First-principles data

PBEsol predicts that VTiO₄ (I4̄m2) (-1% (110) biaxial strain) has a lattice parameter along the a axis of 3.744 Å, a unit cell dimension c of 9.269 Å, a ρ_calc of 4.162 g cm⁻³, an average nearest-neighbor distance ⟨dNN⟩ of 1.906 Å, a d_min(V–first shell) of 1.899 Å and a longest V–neighbour distance in the first coordination sphere of 1.919 Å.